r2SCAN meta-GGA run on Y5Rh4Ga [P4/mmm] finished: yttrium 4d occupation number per atom = 2.0, E_F-referenced center of mass of the occupied Y 4d partial DOS = -2.44 eV, rhodium 4d occupation number per atom = 8.4, E_F-referenced center of mass of the occupied Rh 4d partial DOS = -2.47 eV, gallium 4s occupation number per atom = 1.2, E_F-referenced center of mass of the occupied Ga 4s partial DOS = -6.39 eV
r2SCAN meta-GGA run on tetragonal scandium tantalum iridium boride Sc₂TaIr₅B₂ [P4/mbm] finished: interband contribution to ε_2 at 3 eV = 22, interband contribution to ε_2 at 5 eV = 13
r2SCAN meta-GGA run on cubic Sc-Rh-Al compound ScRh₂Al [Fm3̄m] finished: reflectivity for light of wavelength 450 nm = 41 %, reflectivity for light of wavelength 550 nm = 48 %, reflectivity for light of wavelength 633 nm = 60 %, reflectivity for light of wavelength 650 nm = 60 %
r2SCAN shifted to the HSE06 gap run on monoclinic cesium copper fluoride CsCu₂F₅ [P2₁/c] finished: n_∞ = 1.56, optical dielectric constant = 2.43, refractive index n (λ = 589 nm) = 1.58, Δn(λ → ∞) = 0.097, Δn(589 nm) = 0.112, constringence = 37
r2SCAN meta-GGA run on Sc6AlBi2 [P-62m] finished: position of the reflectivity dip = 500 nm, reflectance R(λ_dip) = 37 %
r2SCAN+rVV10 run on monoclinic C₁₃H₈F₂N₄S [C2/c] finished: minimum carbon–hydrogen bond distance d_min = 1.08 Å, smallest nitrogen–nitrogen separation d_min = 1.31 Å, minimum carbon–fluorine bond distance d_min = 1.34 Å, minimum carbon–nitrogen bond distance d_min = 1.37 Å, smallest carbon–carbon separation d_min = 1.38 Å, minimum carbon–sulfur bond distance d_min = 1.69 Å
r2SCAN+U+rVV10 run on orthorhombic sodium manganese chloride Na₂MnCl₅ [Cmcm] finished: principal EFG component V_zz at the Na site = 0.73 ×10²¹ V/m², EFG asymmetry parameter η at the Na site = 0.84, absolute value of the nuclear quadrupole coupling constant of sodium = 1.84 MHz, highest Na NQR frequency = 1.02 MHz, principal EFG component V_zz at the Mn site = -0.39 ×10²¹ V/m², EFG asymmetry parameter η at the Mn site = 0.10
r2SCAN meta-GGA run on CaLa3Zn3 [Cmmm] finished: bare intraband plasma frequency ħω_p = 2.16 eV, minimum Drude plasma frequency over polarization directions = 1.78 eV, ħω of the lowest plasmon = 11.39 eV, plasmonic figure of merit −ε′/ε″ at 633 nm = 0.49, solar energy absorption of an opaque layer = 36 %, luminous transmittance T_lum for a 10 nm thin film = 26 %
r2SCAN+rVV10 run on rhombohedral Ba-Sr-Ni-Ir compound BaSrNiIr [R3m] finished: principal EFG component V_zz at the Ni site = -5.87 ×10²¹ V/m², EFG asymmetry parameter η at the Ni site = 0.00, absolute value of the nuclear quadrupole coupling constant of nickel = 23.0 MHz, highest Ni NQR frequency = 11.5 MHz
r2SCAN meta-GGA run on tetragonal NpIr₂B₂C [I4/mmm], 193Ir Mössbauer spectrum finished: Ir isomer shift δ (vs. Ir metal) = 0.60 mm/s
r2SCAN+rVV10 run on tetragonal Cs₃In₂I₅Br₂ [I4/mmm] finished: absolute value of the nuclear quadrupole coupling constant of bromine = 116 MHz, highest Br NQR frequency = 57.8 MHz
r2SCAN+U+rVV10 run on BaPb2MnBr8 [P2/m] finished: average electron effective mass = 0.79 m_0
r2SCAN+U run on Ba2YMnO6 [Fm-3m] finished: minimum manganese–oxygen bond distance d_min = 1.91 Å, minimum yttrium–oxygen bond distance d_min = 2.23 Å, minimum barium–oxygen bond distance d_min = 2.93 Å
r2SCAN+rVV10 run on monoclinic La₆GeAs₂S₃ [C2/m] finished: reflectivity for light of wavelength 450 nm = 29 %, reflectivity for light of wavelength 550 nm = 26 %, reflectivity for light of wavelength 633 nm = 24 %, reflectivity for light of wavelength 650 nm = 23 %
r2SCAN meta-GGA run on Mg2NiZn3 [R-3m] finished: B_0 = 93 GPa
r2SCAN meta-GGA run on monoclinic cesium potassium sodium hydride CsKNaH₃ [P2₁/m] finished: principal EFG component V_zz at the Cs site = 7.17 ×10²¹ V/m², EFG asymmetry parameter η at the Cs site = 0.73, absolute value of the nuclear quadrupole coupling constant of cesium = 0.595 MHz, highest Cs NQR frequency = 0.120 MHz, principal EFG component V_zz at the K site = 1.00 ×10²¹ V/m², EFG asymmetry parameter η at the K site = 0.96